Calculations on CH$_{3}$(ads) → CH$_{2}$(ads) + H(ads) on Mo(110) (CH$_{3}$ precoverage 5.3 nm⁻²) (1.12 nm² cell) with harmonic transition-state theory on RPBE//rev-vdW-DF2 (remark: the layer rearranges into a higher form than its reference, and a lower one may exist) yield a lg(k$_{rev}$/s⁻¹) at 300 °C, site-normalised, unit coverages of 4.4.